First-principles data

ZrTa2N (P4/nmm) was studied in r²SCAN, where its median-to-maximum ratio of the plasma frequencies along the three principal axes equals 1, its solar absorptivity of a planar surface equals 38 %, its daylight transmittance at a film thickness of 10 nm equals 29 %, its Q_LSP (−ε′/ε″) at 633 nm equals 0.47, its power reflection coefficient at 633 nm equals 59 % and its polarization contrast in reflectance at 633 nm equals 12 points. Within r²SCAN+rVV10, HfTiCN (R3m) is found to have a median-to-maximum ratio of the plasma frequencies along the three principal axes of 1, a solar absorptivity of a planar surface of 46 %, a daylight transmittance at a film thickness of 10 nm of 62 %, a Q_LSP (−ε′/ε″) at 633 nm of 0.00, a power reflection coefficient at 633 nm of 27 % and a polarization contrast in reflectance at 633 nm of 0 points. Within r²SCAN, Ta4SiC2 (Cmcm) is found to have a median-to-maximum ratio of the plasma frequencies along the three principal axes of 0.87, a solar absorptivity of a planar surface of 41 %, a daylight transmittance at a film thickness of 10 nm of 19 %, a Q_LSP (−ε′/ε″) at 633 nm of 0.00, a power reflection coefficient at 633 nm of 56 % and a polarization contrast in reflectance at 633 nm of 7 points. In5Bi3 (I4/mcm) was studied in r²SCAN, where its median-to-maximum ratio of the plasma frequencies along the three principal axes equals 1, its solar absorptivity of a planar surface equals 19 %, its daylight transmittance at a film thickness of 10 nm equals 14 %, its Q_LSP (−ε′/ε″) at 633 nm equals 1.23, its power reflection coefficient at 633 nm equals 82 % and its polarization contrast in reflectance at 633 nm equals 4 points. Within r²SCAN, MnGa4 (Im-3m) is found to have a median-to-maximum ratio of the plasma frequencies along the three principal axes of 1, a solar absorptivity of a planar surface of 49 %, a daylight transmittance at a film thickness of 10 nm of 16 %, a Q_LSP (−ε′/ε″) at 250 nm of 0.57, a power reflection coefficient at 250 nm of 56 % and a polarization contrast in reflectance at 250 nm of 0 points. Mn3FeGe2 (Ibam) was studied in r²SCAN, where its median-to-maximum ratio of the plasma frequencies along the three principal axes equals 0.96, its solar absorptivity of a planar surface equals 43 %, its daylight transmittance at a film thickness of 200 nm equals 0.00 %, its Q_LSP (−ε′/ε″) at 555 nm equals 0.14, its power reflection coefficient at 555 nm equals 54 % and its polarization contrast in reflectance at 555 nm equals 6 points. TaCo3Ga2 (P-3m1) was studied in r²SCAN, where its median-to-maximum ratio of the plasma frequencies along the three principal axes equals 0.87, its solar absorptivity of a planar surface equals 49 %, its daylight transmittance at a film thickness of 10 nm equals 21 %, its Q_LSP (−ε′/ε″) at 633 nm equals 0.00, its power reflection coefficient at 633 nm equals 50 % and its polarization contrast in reflectance at 633 nm equals 2 points. Sc3IrO (Cmcm) was studied in r²SCAN, where its median-to-maximum ratio of the plasma frequencies along the three principal axes equals 0.95, its solar absorptivity of a planar surface equals 50 %, its daylight transmittance at a film thickness of 10 nm equals 38 %, its Q_LSP (−ε′/ε″) at 633 nm equals 0.06, its power reflection coefficient at 633 nm equals 48 % and its polarization contrast in reflectance at 633 nm equals 20 points. Within r²SCAN, CrGa2 (P4/mmm) is found to have a median-to-maximum ratio of the plasma frequencies along the three principal axes of 1, a solar absorptivity of a planar surface of 53 %, a daylight transmittance at a film thickness of 10 nm of 18 %, a Q_LSP (−ε′/ε″) at 633 nm of 0.00, a power reflection coefficient at 633 nm of 46 % and a polarization contrast in reflectance at 633 nm of 22 points. Within r²SCAN, MnAl3 (I4/mmm) is found to have a median-to-maximum ratio of the plasma frequencies along the three principal axes of 1, a solar absorptivity of a planar surface of 39 %, a daylight transmittance at a film thickness of 10 nm of 12 %, a Q_LSP (−ε′/ε″) at 250 nm of 0.66, a power reflection coefficient at 250 nm of 61 % and a polarization contrast in reflectance at 250 nm of 2 points. Within r²SCAN, ThCr2Si2-type PrNi2As2 (I4/mmm) is found to have a median-to-maximum ratio of the plasma frequencies along the three principal axes of 0.84, a solar absorptivity of a planar surface of 45 %, a daylight transmittance at a film thickness of 10 nm of 36 %, a Q_LSP (−ε′/ε″) at 633 nm of 0.19, a power reflection coefficient at 633 nm of 56 % and a polarization contrast in reflectance at 633 nm of 20 points. Within r²SCAN, TaWB (Cmcm) is found to have a median-to-maximum ratio of the plasma frequencies along the three principal axes of 0.99, a solar absorptivity of a planar surface of 43 %, a daylight transmittance at a film thickness of 10 nm of 21 %, a Q_LSP (−ε′/ε″) at 633 nm of 0.00, a power reflection coefficient at 633 nm of 53 % and a polarization contrast in reflectance at 633 nm of 2 points.